First-principles data

compound	space group	theory	density of states within about 0.4 eV of the Fermi level [states/eV per atom]
monoclinic C3 Si8 Sn3	#8	GGA-PBEsol	0.206